Simulation summary

ceria (ceric oxide) (Fm$\bar{3}$m, #225), Pd$_{i}$ center by DD-RSH-CAM => d$_{min}$(Pd–O), q = +4 2.01 Å, d$_{min}$(Pd–O), q = +2 2.03 Å, d$_{min}$(Pd–O), q = +1 2.24 Å, d$_{min}$(Pd–O), q = 0 2.42 Å, d$_{min}$(Pd–O), q = -1 2.43 Å
tetragonal lead(II) titanate, Pd$_{i}$ center by DD-RSH-CAM (remark: this charge state isn't settled) => d$_{min}$(Pd–O), q = +4 1.98 Å, d$_{min}$(Pd–O), q = +3 1.96 Å, d$_{min}$(Pd–O), q = +2 1.97 Å, d$_{min}$(Pd–O), q = +1 2.11 Å, d$_{min}$(Pd–O), q = 0 2.12 Å
tetragonal barium metatitanate (P4mm, #99), Pd$_{i}$ center by HSE06 (remark: the perfect host is probably unstable at 0 K) => d$_{min}$(Pd–O), q = +3 1.90 Å, d$_{min}$(Pd–O), q = +2 1.99 Å, d$_{min}$(Pd–O), q = +1 2.13 Å, d$_{min}$(Pd–O), q = 0 1.99 Å